{"formula": "baddeleyite-type hafnium dioxide", "case": "Br at the O position, charge +3, on the O site with 3 Hf at 2.04 to 2.14 Å, atom: O with 1 Br at 2.00 Å and 3 Hf at 2.16 to 2.31 Å, 2.0 Å from the defect", "xc": "r²SCAN ΔSCF", "remark": "such values missed their lab check", "O 1s binding energy shift with respect to the corresponding site in the pristine bulk [eV]": 1.38, "O 1s BE shift referenced to the mean over O sites in the pristine host [eV]": 1.14, "initial-state component of the oxygen 1s XPS chemical shift, referenced to the same crystallographic site in the defect-free host [eV]": 2.12, "final-state contribution to the O 1s core-level shift relative to the same site in the perfect crystal [eV]": -0.74}
{"formula": "wurtzite gallium(III) nitride", "sg": "#186", "case": "Be at the Ga position, net spin 1 μB at charge 0 and 0 μB at charge -1", "xc": "HISS", "remark": "this level is far from its measurements; such barriers missed their lab check, and real ones can be far lower", "classical activation energy for electron capture at charge 0, from the CC diagram [eV]": 1.86}
{"formula": "dissociative attachment process e + CuBr2 → Br⁻ + CuBr in the gas phase", "xc": "CCSD(T)//ωB97X-D3(BJ)", "remark": "not checked against measurements", "thermodynamic threshold energy at 0 K [eV]": -1.28}
{"formula": "reaction [Ru(H2O)6]³⁺ + C3H6NO2⁻ ⇌ [Ru(C3H6NO2)(H2O)4]²⁺ + 2 H2O in aqueous solution", "case": "ligand, in any protonation state: β-alaninate", "xc": "r²SCAN-D4/SMD//B3LYP-D4 with no outer waters", "remark": "the same calculation in ωB97M-V/SMD missed its lab check; the method's mean absolute error on like measurements is 8.8 log units", "log10 K_assoc at T = 25 °C": 31.2}
{"formula": "amorphous HfO2 on monolayer MoS2", "case": "O atom (bonded to 2 Hf at 1.94 to 1.99 Å with an angle of 110°; 0.0 Å from the defect's centre; 1.2 Å into the amorphous HfO2 from the interface) at an O dangling bond (backed by two Hf) (charge -1; 1.2 Å into the amorphous HfO2 from the interface) in a stack", "xc": "PBEsol ΔSCF on HSE06+D3(BJ) geometries", "remark": "atoms' shifts narrowly missed their lab check; one small model of the interface", "O 1s BE shift (reference: mean peak position inside the amorphous HfO2, defect absent) [eV]": -0.89, "initial-state O 1s CLS vs. the mean line of the defect-free a-HfO2 interior [eV]": -0.70, "final-state contribution to the O 1s core-level shift relative to the mean line inside defect-free amorphous HfO2 [eV]": -0.19}
{"formula": "O-loss channel forming TaO(OH)⁻ in DEA to gaseous TaO2(OH)", "xc": "r²SCAN-D4//ωB97X-D3(BJ)", "remark": "not checked against measurements", "thermodynamic threshold energy at 0 K [eV]": 5.69}
{"formula": "interstitial of Se within the atomic layer of free-standing single-layer InSe", "xc": "dielectric-dependent range-separated hybrid r²SCAN", "remark": "the defect holds the carrier little better than the perfect sheet does; a charge is only barely stable; such values missed their lab check", "(2+/+) double donor level above the valence band [eV]": 0.33, "(2+/+) double donor level below the conduction band [eV]": 2.85, "(+2/+1) transition level referenced to vacuum [eV]": -6.62}
{"formula": "In4AsP3", "sg": "P-43m", "case": "B on P's site, an ordered alloy", "xc": "r²SCAN+rVV10", "remark": "the spin is unsure", "number of unpaired electrons (q = -1)": 1, "number of unpaired electrons (q = -2)": 0.0, "local magnetic moment on the B atom in charge state -1, within its PAW sphere [μB]": 0.20}
{"formula": "cadmium–indium neutral-atom pair in isolation", "case": "lowest electronic state found, classical scattering by the repulsive part of the potential, by centre-of-mass energy", "xc": "scalar-relativistic r²SCAN", "remark": "not checked against measurements", "diffusion cross-section Q⁽¹⁾ at E = 100 eV [Å²]": 5.43, "diffusion cross-section Q⁽¹⁾ at E = 300 eV [Å²]": 3.54, "diffusion cross-section Q⁽¹⁾ at E = 1000 eV [Å²]": 1.97, "diffusion cross-section Q⁽¹⁾ at E = 3000 eV [Å²]": 1.08}
{"formula": "AlAs", "sg": "F-43m", "case": "slip by 1/6[11-2] on (111), in the glide set, beside an intrinsic fault, as in twinning", "xc": "HSE06 on r²SCAN geometries", "remark": "not checked against measurements", "unstable stacking fault energy γ_usf relative to the perfect crystal, relaxed only along the fault normal [mJ/m²]": 1369, "total fault energy after complete slip with respect to the perfect lattice (normal relaxation only) [mJ/m²]": 19.9}
{"formula": "anatase (titania)", "case": "H interstitial complexed with N at the O position, charge +1, spin 1/2, about Cs symmetry, nucleus: Ti with 5 O at 1.87 to 1.99 Å and 1 N at 2.07 Å, 2.07 Å from the atom with the most spin, mean of 2 alike", "xc": "DFT-HSE06", "remark": "this charge is never the stable one", "A_iso(⁴⁷Ti) [MHz]": 3.09, "titanium-47 axial hyperfine parameter b, defined by A∥ = a + 2b [MHz]": 0.21, "nuclear quadrupole coupling constant CQ of ⁴⁷Ti [MHz]": -19.2, "asymmetry parameter η": 0.70, "site spin magnetisation (Voronoi-cell integration) [electrons]": -0.024, "s-orbital spin population in the atom's PAW sphere [electrons]": -0.001}
{"formula": "gas-phase dissociative ionization e⁻ + GeCl2(NMe2)2 → GeCl2(NMe2) + NMe2⁺ + 2 e⁻", "xc": "B2GP-PLYP-D3(BJ)//ωB97X-D3(BJ)", "remark": "not checked against measurements; a ground state's spin is unsure; the ion is taken intact, though it has a lower isomer", "thermodynamic threshold energy at 0 K [eV]": 11.87}
{"formula": "(0001) surface of β-Si3N4 with 6.0 NH2 nm⁻² and 6.0 NH nm⁻²", "case": "etch step (*N)Si(OH)3 + H2O(g) → *NH + Si(OH)4(g) (H2O breaking the last Si-N back bond; once the site has reacted with 2 H2O), 1.50 nm² cell", "xc": "transition-state theory on ωB97M-V//r²SCAN+rVV10 with a CCSD(T) cluster correction", "remark": "r2SCAN+rVV10 missed its lab check on barriers", "log10 of the rate of passing over the activation barrier in s⁻¹ per available site, gas reactant at 1 Torr, 25 °C": -20.5, "log10 of the rate of passing over the activation barrier in s⁻¹ per available site, gas reactant at 1 Torr, 250 °C": -10.9, "log10 of the rate of passing over the activation barrier in s⁻¹ per available site, gas reactant at 1 Torr, 600 °C": -5.7, "base-10 logarithm of the forward rate constant in s⁻¹ at 25 °C, with the adsorbed state as the initial state": -17.6, "base-10 logarithm of the forward rate constant in s⁻¹ at 250 °C, with the adsorbed state as the initial state": -4.9, "base-10 logarithm of the forward rate constant in s⁻¹ at 600 °C, with the adsorbed state as the initial state": 2.0}
{"formula": "amorphous Al2O3 with 7.2 OH per nm²", "case": "reaction [C2H3O2]* + MoOF4 → F* + [C2H3O2]MoOF3* at a full inhibitor layer of acetic acid (bound by AcOH + OH* → C2H3O2* + H2O; 5.4 per nm²), less one molecule per cell,, 1.11 nm² cell", "xc": "r²SCAN+rVV10", "remark": "not checked against measurements; in the adsorbed product the ligand only bridges to the surface; one patch of a glass that a learned potential made; the reference layer relaxed to a lower form; the slab has a lower form", "ΔEr for forming the adsorbed products from the non-interacting reactants [eV]": -0.84}
{"formula": "Si0.5Ge0.5(001)-2×1 with Cl surface coverage, in-plane lattice constant fixed to that of Si (ε = −2.0%)", "case": "reaction SiH4(g) + Cl* → H* + SiH3Cl(g) (exchange with a surface group; the two bonds swap partners) at a surface Si atom, 2.36 nm² cell", "xc": "RPBE//r²SCAN+rVV10", "remark": "not checked against measurements; one random arrangement of the alloy", "adsorption energy before reaction, E(adsorbed) − E(separated) [eV]": 0.08, "energy change on going from the separated reactants to the separated products [eV]": -0.19, "pre-desorption reaction energy, from separated reactants to adsorbed products [eV]": 0.67, "energy needed to release the adsorbed product into the gas phase [eV]": -0.86}
{"formula": "dissociation of adsorbed CH3F into adsorbed CH3 and F on Ir(111)", "xc": "harmonic transition-state theory on RPBE//rev-vdW-DF2", "remark": "only an estimate, as no saddle converged; the reactant is unbound in this method, so this means little", "log₁₀ of the forward rate constant kf (s⁻¹) at 200 °C": -1.5, "log₁₀ of the forward rate constant kf (s⁻¹) at 300 °C": 0.8, "log₁₀ of the forward rate constant kf (s⁻¹) at 400 °C": 2.3}
{"formula": "hydrogen-terminated silicon (110) surface with one H atom on each topmost Si", "case": "PH3 adsorbed, 1.25 nm² cell", "xc": "transition-state theory on optB88-vdW//r²SCAN+rVV10", "remark": "not checked against measurements", "log10 of the rate coefficient for molecular desorption in s⁻¹ at 150 °C": 12.2, "log10 of the rate coefficient for molecular desorption in s⁻¹ at 250 °C": 12.5, "log10 of the rate coefficient for molecular desorption in s⁻¹ at 350 °C": 12.6, "log10 of the rate coefficient for molecular desorption in s⁻¹ at 450 °C": 12.7}
{"formula": "cadmium telluride (CdTe)", "sg": "#216", "case": "30° Shockley partials, Burgers vector 1/6⟨112⟩, line along ⟨110⟩, glide plane (111), core structure: shuffle set, without the glide set's core column, dipole array with cores 21 Å apart", "xc": "dielectric-dependent r²SCAN hybrid on r²SCAN geometries", "remark": "not checked against measurements; the cell has little or no gap, so it may not be converged", "average line energy of the Cd- and Te-terminated dislocation cores, sum of core, elastic strain and fault terms [eV/Å]": 0.473}
{"formula": "substrate-free Hf0.5Zr0.5O2 film 4 cation layers thick, cut parallel to the (110) plane of the tetragonal P42/nmc crystal", "case": "indexed on a 3.6 × 3.6 × 5.2 Å cell, Hf and Zr in alternate planes, with 2 H2O taken up on each face per 26 Å² cell", "xc": "LDA on r²SCAN+rVV10 geometries", "remark": "the same calculation in r2SCAN+rVV10 missed its lab check; the bare film was held to its symmetry", "reaction energy per H2O taken up by the bare film (negative if exothermic) [eV]": -2.487}
{"formula": "amorphous SiO2 film surface with an areal OH density of 4.1/nm²", "case": "reaction [C2H3O2]* + Ru(PhEt)(Et-chd) → [C2H3O2]Ru(PhEt)* + Et-chd (Ru(PhEt)(Et-chd) = (1-ethyl-1,4-cyclohexadiene)(ethylbenzene)ruthenium) at a full inhibitor layer of acetic acid (bound by AcOH + OH* → C2H3O2* + H2O; 3.4 per nm²), 1.45 nm² cell, gas at 10 Pa", "xc": "transition-state theory on optB88-vdW//r²SCAN+rVV10", "remark": "not checked against measurements; from a constrained structure, not a true saddle; one patch of a glass that a learned potential made; the products lie above the transition state; the slab has a lower form; with estimated vibrations", "Arrhenius activation energy of the reaction from the adsorbed state at 250 °C [eV]": 2.23, "log10 k_fwd (k_fwd in s⁻¹, adsorbed reactant) at 250 °C": -8.5, "log10 of the reaction probability per surface collision at 250 °C": -18.9}
{"formula": "fcc Rh(111) with one surface Rh vacancy per cell", "case": "100 Å² surface cell", "xc": "r²SCAN + Boltzmann transport", "remark": "this method missed its lab check", "complement of the specularity parameter, 1 - p (0 for specular scattering)": 0.792, "one surface's contribution to (ρ − ρ0)d in a thick film [μΩ cm nm]": 4.11, "diffuse surface scattering cross section per defect [Å²]": 15.8, "defect contribution to resistivity times film thickness, relative to the clean surface and normalized to 1 defect/nm² [μΩ cm nm]": 0.82}
{"formula": "GeSi3", "sg": "P-4m2", "case": "Re on Si's site, an ordered alloy, on the 1c site with 4 Si neighbours at a mean 2.36 Å", "xc": "r²SCAN with HSE06 band edges", "remark": "spin-orbit coupling matters here, and is left out; less sure for a partly filled d or f shell; this method missed its lab check", "(0/−) acceptor level above the valence band [eV]": 0.32, "(0/−) acceptor level below the conduction band [eV]": 0.60}
{"formula": "an isolated pair of neutral Cu and Ta atoms", "case": "lowest electronic state found, relative to the separate atoms", "xc": "scalar-relativistic PBE0", "remark": "not checked against measurements", "potential energy of interaction with the atoms 0.35 Å apart [eV]": 7512.6, "potential energy of interaction with the atoms 0.4 Å apart [eV]": 5051.1, "potential energy of interaction with the atoms 0.45 Å apart [eV]": 3518.9, "potential energy of interaction with the atoms 0.5 Å apart [eV]": 2519.6, "potential energy of interaction with the atoms 0.6 Å apart [eV]": 1346.3, "potential energy of interaction with the atoms 0.7 Å apart [eV]": 727.7}
{"formula": "amorphous In-Ga oxide (In:Ga = 3:1)", "case": "H atom (of a hydroxyl; nearest O at 0.973 and 2.29 Å; its O has In at 2.21 Å (which has 6 O), In at 2.25 Å (6 O), In at 2.41 Å (7 O)) at interstitial H (charge +1; as a hydroxyl; nearest metals In at 2.7 Å, In at 2.8 Å, In at 2.8 Å, Ga at 3.0 Å and In at 3.2 Å)", "xc": "HSE06 on r²SCAN geometries", "remark": "such values missed their lab check, which had only other elements; a learned potential made the glass; includes a lasting rearrangement of the glass", "²H NMR quadrupolar coupling parameter C_Q [MHz]": 0.279, "electric field gradient asymmetry parameter": 0.02}
{"formula": "wurtzite aluminum nitride", "sg": "#186", "case": "Sr at the Al position, charge -1", "xc": "PBEsol (partly with r²SCAN force constants) + T-matrix", "remark": "not checked against measurements; the defect's scattering is probably a little low; a weak resonance can come from the cell's size", "ν_res for phonon scattering [THz]": 3.1}
{"formula": "formation of the BF⁺/OH⁻ ion pair in electron collisions with free BF(OH) molecules", "xc": "B2GP-PLYP-D3(BJ)//ωB97X-D3(BJ)", "remark": "not checked against measurements", "thermodynamic threshold energy at 0 K [eV]": 13.24}
{"formula": "dissociative attachment process e + MnOF → F⁻ + MnO in the gas phase", "xc": "B2GP-PLYP-D3(BJ)//ωB97X-D3(BJ)", "remark": "not checked against measurements", "thermodynamic threshold energy at 0 K [eV]": 1.71}
{"formula": "a-InGaZnO4 at a low density of 5.53 g/cm³", "case": "hydroxyl's O at interstitial H (charge +1)", "xc": "LAK ΔSCF on r²SCAN geometries", "remark": "a learned potential made the glass; some sites aren't minima in HSE06; some sites include a lasting rearrangement of the glass", "1-standard-deviation spread of the O 1s XPS chemical shift over 32 sites [eV]": 0.45}
{"formula": "palladium silicide (Pd2Si)", "sg": "#189", "case": "r2SCAN structure", "xc": "PBEsol + Boltzmann transport with a constant mean free path", "remark": "not checked against measurements", "three-axis average of the transverse orbital MR at a field-mean free path product of 100 T nm [%]": 1.8, "three-axis average of the transverse orbital MR at a field-mean free path product of 1000 T nm [%]": 50, "longitudinal Lorentz-force magnetoresistance Δρ/ρ0 (three-axis mean, B × mean free path = 100 T nm) [%]": 0.55, "longitudinal Lorentz-force magnetoresistance Δρ/ρ0 (three-axis mean, B × mean free path = 1000 T nm) [%]": 11}
{"formula": "4H-silicon carbide", "case": "Si-on-C antisite defect, on the quasi-cubic site of C, net spin 1 μB at charge +1 and 0 μB at charge 0", "xc": "HISS + one-dimensional multiphonon theory with HSE06 coupling", "remark": "from an extrapolated curve; near or past the s-wave limit, so it only shows fast capture; such values missed their lab check badly, and real capture can be far faster", "direct MPE hole capture cross section at 300 K (initial charge 0) [cm²]": 3.9e-14}
{"formula": "gaseous HfHF3⁺", "case": "doublet, cation of: trifluorohydridohafnium", "xc": "ωB97X-D3(BJ)", "distance between Hf and H [Å]": 2.480, "hafnium–fluorine distance (centre to ligand) [Å]": 1.853, "bond angle ∠(F–Hf–F) [°]": 112, "min ∠F-Hf-H [°]": 105, "widest F–Hf–H angle [°]": 109}
{"formula": "one Hf atom on free-standing pristine monolayer 1T-TiS2", "case": "at the transition state for passing through", "xc": "r²SCAN+rVV10", "remark": "the spin state depends on the k-mesh", "Hirshfeld spin moment of Hf [μB]": 0.09, "total spin magnetic moment [μB]": 0.87}